Calculated properties

DFT-LDA predicts that Nb₂TiVO₈ (space group Cm, No. 8) has an average distance d_avg from Nb to the 6 nearest atoms of 1.994 Å.
DFT (r2SCAN) predicts that NbTiO₄ (space group Cm, No. 8) has an average distance d_avg from Nb to the 6 nearest atoms of 2.040 Å.
rev-vdW-DF2 predicts that Nb₂Sn₂S₅Se₃ (space group Cm, No. 8) has an average distance d_avg from Nb to the 6 nearest atoms of 2.534 Å.
DFT (PBEsol) predicts that P2TaNbO8 (space group Immm) has an average distance d_avg from Nb to the 6 nearest atoms of 2.098 Å.
DFT (r2SCAN) predicts that Ta3NbN4 (space group C2) has an average distance d_avg from Nb to the 6 nearest atoms of 2.239 Å and an average distance d_avg from Ta to the 6 nearest atoms of 2.230 Å.
DFT (PBE) predicts that HfTa₃Nb₂N₆ (space group Cm, No. 8) has an average distance d_avg from Nb to the 6 nearest atoms of 2.264 Å and an average distance d_avg from Ta to the 6 nearest atoms of 2.215 Å.
DFT (PBEsol) predicts that HfNb2VO8 (space group Pmmm) has an average distance d_avg from Nb to the 6 nearest atoms of 2.019 Å.
DFT (PBE) gives HfTa₄NbN₆ (space group Cm, No. 8) an average distance d_avg from Nb to the 6 nearest atoms of 2.284 Å and an average distance d_avg from Ta to the 6 nearest atoms of 2.221 Å.
DFT (PBE) predicts that NbW₂O₈ (space group Amm2, No. 38) has an average distance d_avg from Nb to the 6 nearest atoms of 2.050 Å.
DFT (PBEsol) predicts that TaNb₂N₅ (space group Cmc2₁, No. 36) has an average distance d_avg from Nb to the 6 nearest atoms of 2.081 Å.
DFT (r2SCAN) gives LuNbO₄ (space group P2/c, No. 13) an average distance d_avg from Nb to the 6 nearest atoms of 2.035 Å.
DFT (r2SCAN) predicts that Lu₂TaNbO₈ (space group Immm, No. 71) has an average distance d_avg from Nb to the 6 nearest atoms of 2.013 Å.